When Ru<sub>2</sub>YGeP (I4mm, #107) is calculated with HSE06 (remark: doubtful: it includes the strain energy of another functional's geometry), the formation enthalpy is -1.1 eV atom⁻¹. We ran HSE06 on Li<sub>2</sub>CsSb (Fm-3m, #225) and found that its formation enthalpy is -0.4 eV atom⁻¹. When NbAg<sub>3</sub>S<sub>3</sub>Se (R3m, #160) is calculated with PET-OMat-S (machine-learned potential), the formation enthalpy is -0.5 eV atom⁻¹. We ran PET-MAD-S 1.6 (machine-learned potential) on CaSr<sub>7</sub>N<sub>4</sub> (R3m, #160) and found that its formation enthalpy is -0.7 eV atom⁻¹. We ran optB88-vdW on FeVNb (Imma, #74) (remark: doubtful: it includes the strain energy of another functional's geometry) and found that its formation enthalpy is -0.2 eV atom⁻¹. When Li<sub>2</sub>RbSb (R-3m, #166) is calculated with mBEEF, the formation enthalpy is -0.7 eV atom⁻¹. When SnMgTe<sub>2</sub> (R-3m, #166) is calculated with WC (remark: doubtful: it includes the strain energy of another functional's geometry), the formation enthalpy is -0.5 eV atom⁻¹. When CaLi<sub>2</sub>SiSe<sub>4</sub> (I-4, #82) is calculated with r2SCAN, the formation enthalpy is -1.3 eV atom⁻¹. When Al<sub>2</sub>Ga<sub>2</sub>B<sub>2</sub>Sb<sub>3</sub>P<sub>3</sub> (C2, #5) is calculated with LDA (remark: doubtful: it includes the strain energy of another functional's geometry), the formation enthalpy is 0.0 eV atom⁻¹. We ran r2SCAN+SOC on NaLi2F3 (Immm) and found that its formation enthalpy is -3.1 eV atom⁻¹. We ran PBEsol on AlGa<sub>3</sub>In<sub>2</sub>NP<sub>5</sub> (Cm, #8) and found that its formation enthalpy is -0.3 eV atom⁻¹. We ran PBEsol on GaAg<sub>2</sub>Ca<sub>3</sub> (P4/mmm, #123) and found that its formation enthalpy is -0.3 eV atom⁻¹. When Bi<sub>2</sub>AlIn<sub>4</sub>Sb<sub>3</sub> (P1, #1) is calculated with HSE06 (remark: doubtful: it includes the strain energy of another functional's geometry), the formation enthalpy is -0.2 eV atom⁻¹. When AuLaN (P4/nmm, #129) is calculated with optPBE-vdW, the formation enthalpy is -1.0 eV atom⁻¹. When In<sub>2</sub>ZnPt (P6<sub>3</sub>/mmc, #194) is calculated with PET-OMAD-S (machine-learned potential), the formation enthalpy is -0.2 eV atom⁻¹. When YLuRu4Ge2Si2 (Amm2) is calculated with PBEsol, the formation enthalpy is -0.8 eV atom⁻¹.